Computed values

Q: What does r²SCAN+rVV10 shifted to the HSE06 gap give for Ga₂InAgBr₈ [P-3]?
A: The n(0) is 1.98, the optical permittivity ε_opt is 3.93, the refractive index at a wavelength of 589 nm is 2.04, the static electronic birefringence is 0.010, the double refraction for 589 nm light is 0.013 and the Vd is 23.